Calculations on W₂TaTi in F4̄3m, No. 216 with AM05 yield a density of states within about 0.2 eV of the Fermi level of 1.119 states/eV per atom and a mean Fermi velocity of 5.248 10⁵ m/s. Calculations on a neutral vacancy on the cadmium sublattice in GaCd₂CuTe₄ in I4̄2m, No. 121 (32-atom cell, from the pure elements) with HSE (remark: doubtful: it includes the strain energy of another functional's geometry) yield a formation energy of 2.8 eV. With vdW-DF3-opt1, we obtain for In₄Hf₃ in P4/mbm, No. 127 a density of states within about 0.4 eV of the Fermi level of 0.687 states/eV per atom. With SevenNet-0 (machine-learned potential), we obtain for a (101)-oriented L10 CuAu surface (15.5 Å film) a surface energy of 0.9 J/m2.